[HSE06 ΔSCF on r²SCAN+rVV10 geometries] monoclinic HfO2(-111) hydroxylated to 2.3 bridged and 2.3 terminal OH groups/nm², surface O atom (bonded to 3 Hf; 1.7 Å below the surface's top heavy atom; one of 3 alike) (remark: its lab check passed, but had no case like this): O 1s binding energy (referenced to the vacuum level, calibrated to one measured line) = 535.10 eV, O 1s CLS relative to the substrate component = -0.09 eV
[r²SCAN ΔSCF on r²SCAN+rVV10 geometries] pristine (1-102) facet of α-phase Al2O3, surface O atom (bonded to 3 Al; level with the surface's top heavy atom; one of 10 alike): O 1s binding energy (referenced to the vacuum level, calibrated to one measured line) = 535.25 eV, O 1s CLS relative to the substrate component = -0.76 eV, O 1s core-level shift excluding final-state screening, relative to the same line of the substrate = -1.00 eV, core-hole screening contribution to the O 1s BE shift relative to the substrate signal = 0.24 eV
[HSE06 ΔSCF on r²SCAN+rVV10 geometries] dried amorphous SiO2 substrate with exposed, strained silicon sites and 1.4 × 10¹⁴ free OH groups per cm², surface O atom (bonded to Si, and to B of the adsorbate; 0.9 Å below the adsorbate-free surface's top heavy atom) beside reacted BF3 (split into BF2 (on O) and F (on Si)), θ = 0.69 nm⁻² (remark: its lab check passed, but had no case like this; one small patch, and a learned potential made the glass; the surface is metastable, as it has a lower form; other products may be lower): O 1s XPS binding energy referred to the vacuum level of the surface before adsorption and calibrated to a single measured peak = 538.98 eV, O 1s CLS relative to the substrate component = 0.82 eV